Computed values

RPBE predicts that a lone Co adatom on an Ni-doped Co(0001) surface (1/4 of top-layer sites substituted) (remark: the same calculation in r2SCAN+rVV10 missed its lab check on metal adatoms; the added element's arrangement is assumed) has an adatom binding energy relative to the free atom (negative = bound) of -3.330 eV. PBEsol predicts that a graphene-supported single Ni adatom (remark: the same calculation in r2SCAN+rVV10 missed its lab check on metal adatoms) has an adatom binding energy relative to the free atom (negative = bound) of -2.093 eV. RPBE predicts that a lone Ru adatom on an Bi-doped Ru(0001) surface (1/4 of top-layer sites substituted) (remark: the same calculation in r2SCAN+rVV10 missed its lab check on metal adatoms; the clean slab's structure differs between functionals; the added element's arrangement is assumed) has an adatom binding energy relative to the free atom (negative = bound) of -4.426 eV. r2SCAN+rVV10 predicts that a single Mo adatom on one layer of pseudomorphic Ag on W(110) (remark: this method missed its lab check on metal adatoms; the clean slab's structure differs between functionals; the added element's arrangement is assumed) has an adatom binding energy relative to the free atom (negative = bound) of -2.304 eV. PBEsol predicts that a single Hf adatom on monolayer MoS2 (remark: the same calculation in r2SCAN+rVV10 missed its lab check on metal adatoms; the adatom is metastable, as it's lower once it enters or rearranges the surface) has an adatom binding energy relative to the free atom (negative = bound) of -3.357 eV. PBEsol predicts that B/Ir(111) (single adatom) (remark: not checked against measurements) has an adatom binding energy relative to the free atom (negative = bound) of -6.930 eV. PBEsol gives an isolated iridium adatom on the (0001) surface of titanium subjected to 3% tensile biaxial strain (remark: the same calculation in r2SCAN+rVV10 missed its lab check on metal adatoms) an adatom binding energy relative to the free atom (negative = bound) of -9.245 eV. PBEsol predicts that a single Co adatom on Os(0001) (remark: the same calculation in r2SCAN+rVV10 missed its lab check on metal adatoms) has an adatom binding energy relative to the free atom (negative = bound) of -5.104 eV.